First-principles data

Within DD-RSH-CAM, the In<sub>Bi</sub> defect in rhombohedral dibismuth triselenide is found to have a distance from the In atom to its nearest neighbour, Se (charge 0) of 2.73 Å and a displacement of the In atom from the lattice site (charge 0) of 0.09 Å.